Calculated properties

Q: What does PET-OMat-S (machine-learned potential) give for cubic AgAuCuZn (F-43m) (remark: without LO-TO splitting)?
A: The top zone-centre optical mode is 161 cm-1.

Q: What does PBEsol give for tetragonal Nb₂Pt₂Sr (I4/mmm) (remark: without LO-TO splitting)?
A: The top zone-centre optical mode is 190 cm-1.

Q: What does HSE06 give for rhombohedral NY₂ (R-3m) (remark: without LO-TO splitting)?
A: The top zone-centre optical mode is 382 cm-1.

Task: estimate the r2SCAN result for triclinic La₃S₈Y (P1) (remark: without LO-TO splitting).
Answer: top zone-centre optical mode 500 cm-1

Q: What does PET-OMat-S (machine-learned potential) give for tetragonal CdCsNaSe₂ (I-4m2) (remark: without LO-TO splitting)?
A: The top zone-centre optical mode is 226 cm-1.

Task: estimate the HSE06 result for cubic GaMnRh₂ (Fm-3m) (uniaxial strain ∥ [001]: +1.5%, transverse dimensions constant) (remark: without LO-TO splitting).
Answer: top zone-centre optical mode 241 cm-1

Q: What does PET-OMAD-S (machine-learned potential) give for tetragonal ordered CuIn₀.₅Al₀.₅S₂ (I-42m) (uniaxial strain ε = -3% along [001]) (remark: without LO-TO splitting)?
A: The top zone-centre optical mode is 443 cm-1.

Q: What does LDA give for trigonal CdI₆Pb₂ (P-31m) (remark: without LO-TO splitting)?
A: The top zone-centre optical mode is 132 cm-1.

Q: What does PBEsol give for RbScTe2 (R-3m) (-0.5% uniaxial strain along [1-100]) (remark: without LO-TO splitting)?
A: The top zone-centre optical mode is 235 cm-1.

Q: What does r2SCAN give for HfVF6 (Fm-3m) (on the lattice of HfNbF6) (remark: without LO-TO splitting)?
A: The top zone-centre optical mode is 603 cm-1.

Task: estimate the HSE06 result for cubic Cl₆Fr₂ScTl (Fm-3m) (remark: without LO-TO splitting).
Answer: top zone-centre optical mode 285 cm-1

Q: What does PBEsol give for CuInTe2 (Pmn21) (remark: without LO-TO splitting)?
A: The top zone-centre optical mode is 184 cm-1.

Task: estimate the HSE06 result for rhombohedral PbS₂Sr (R-3m) (remark: without LO-TO splitting).
Answer: top zone-centre optical mode 246 cm-1

Task: estimate the HSE06 result for orthorhombic AlNbW (Cmcm) (remark: without LO-TO splitting).
Answer: top zone-centre optical mode 341 cm-1

Q: What does PET-OMat-S (machine-learned potential) give for Sr4ZnAl (P4/mmm) (remark: without LO-TO splitting)?
A: The top zone-centre optical mode is 169 cm-1.

Q: What does r2SCAN give for monoclinic ordered In₀.₅Al₀.₅S (C2/c) (remark: without LO-TO splitting)?
A: The top zone-centre optical mode is 508 cm-1.

Q: What does PBEsol give for tetragonal HfPd₂ (I4/mmm) (remark: without LO-TO splitting)?
A: The top zone-centre optical mode is 191 cm-1.

Q: What does MACE-MPA-0 (machine-learned potential) give for tetragonal Fe₂GeSiY (I4mm) (-0.75% biaxial strain parallel to (001)) (remark: without LO-TO splitting)?
A: The top zone-centre optical mode is 314 cm-1.

Q: What does HISS give for monoclinic Ba₃P₄Zn₂ (C2/m) (remark: without LO-TO splitting)?
A: The top zone-centre optical mode is 443 cm-1.

Q: What does PET-OMAD-S (machine-learned potential) give for monoclinic GaKSe₂ (C2/c) (remark: without LO-TO splitting)?
A: The top zone-centre optical mode is 275 cm-1.

Task: estimate the PET-OMat-S (machine-learned potential) result for CoPtNiSi3 (R3m) (remark: without LO-TO splitting).
Answer: top zone-centre optical mode 380 cm-1

Q: What does PET-OMat-S (machine-learned potential) give for rhombohedral ordered In₀.₅Al₀.₅P₀.₅Sb₀.₅ (R3m) (at the lattice parameters of InAlAsSb) (remark: without LO-TO splitting)?
A: The top zone-centre optical mode is 317 cm-1.

Q: What does PBEsol give for trigonal CrHfN₃W (P3m1) (remark: without LO-TO splitting)?
A: The top zone-centre optical mode is 635 cm-1.

Q: What does PET-OMat-S (machine-learned potential) give for hexagonal PbSc₃ (P6₃/mmc) (remark: without LO-TO splitting)?
A: The top zone-centre optical mode is 222 cm-1.

Task: estimate the r2SCAN result for tetragonal AlFeGe (P4/nmm) (+2.25% shear, axes [110] and [001]) (remark: without LO-TO splitting).
Answer: top zone-centre optical mode 371 cm-1

Task: estimate the PBEsol result for MgIr3 (Imm2) (-1.5% biaxial strain in the (001) plane) (remark: without LO-TO splitting).
Answer: top zone-centre optical mode 367 cm-1

Q: What does PET-MAD-S 1.6 (machine-learned potential) give for rhombohedral ordered Ca₀.₅Sr₀.₅Se₀.₅Te₀.₅ (R3m) (remark: without LO-TO splitting)?
A: The top zone-centre optical mode is 211 cm-1.

Q: What does SevenNet-l3i5 (machine-learned potential) give for tetragonal Ga₆NdPd (P4/mmm) (remark: without LO-TO splitting)?
A: The top zone-centre optical mode is 235 cm-1.

Q: What does r2SCAN give for rhombohedral ordered KBa₀.₅Sr₀.₅I₃ (R3) (-1.5% biaxial (0001) strain at constant perpendicular cell length) (remark: without LO-TO splitting)?
A: The top zone-centre optical mode is 124 cm-1.

Task: estimate the PET-OMAD-S (machine-learned potential) result for trigonal AsBiGaIn (P3m1) (at the lattice parameters of InGaPBi) (remark: without LO-TO splitting).
Answer: top zone-centre optical mode 243 cm-1

Task: estimate the optPBE-vdW result for monoclinic PtSSe (C2/m) (+2.4% biaxial strain parallel to (100)) (remark: without LO-TO splitting).
Answer: top zone-centre optical mode 302 cm-1

Q: What does PBEsol give for monoclinic PtTe₅ (P2/m) (remark: without LO-TO splitting)?
A: The top zone-centre optical mode is 165 cm-1.